First-principles data

PBE+U run on BiCo3F12 (Im-3m) finished: largest single-site spin moment (m_max) = 3.270 Bohr magnetons
DFT (PBE) run on V3Ni5C2 (P4/mbm) finished: largest single-site spin moment (m_max) = 0.730 Bohr magnetons
PBE+rVV10L run on ordered TiCl1.5Br1.5, sheet finished: largest single-site spin moment (m_max) = 0.827 Bohr magnetons
DFT (PBEsol) run on cobalt chloride (CoCl2), sheet, +2.4% in-plane biaxial strain finished: largest single-site spin moment (m_max) = 2.534 Bohr magnetons
DFT (PBE) run on O4TaV (R-3m) finished: largest single-site spin moment (m_max) = 1.902 Bohr magnetons
PBE+U run on CrNaO3Tl (Pna21) finished: largest single-site spin moment (m_max) = 2.080 Bohr magnetons
r2SCAN+rVV10 run on Li2FeP2Se6 (P312) finished: largest single-site spin moment (m_max) = 3.435 Bohr magnetons
DFT (PBE) run on ordered In0.5Ga0.5FeO3 (P-3m1), +0.75% (10-10) biaxial strain finished: largest single-site spin moment (m_max) = 3.580 Bohr magnetons, energy relative to the unstrained structure = 0.590 meV/atom, mean in-plane normal stress in the tension-positive convention = 1.339 GPa
DFT-LDA run on ordered VTa0.5Nb0.5O4 (C2/m) (remark: doubtful) finished: largest single-site spin moment (m_max) = 1.438 Bohr magnetons
r2SCAN meta-GGA run on IrNa3Ni2O6 (C2/m) finished: largest single-site spin moment (m_max) = 1.560 Bohr magnetons
PBE+U run on Nb2Ni3O9Zn (P3c1) finished: largest single-site spin moment (m_max) = 1.780 Bohr magnetons
r2SCAN meta-GGA run on szomolnokite (FeH2O5S) (C2/c) (remark: not the ground state) finished: largest single-site spin moment (m_max) = 3.677 Bohr magnetons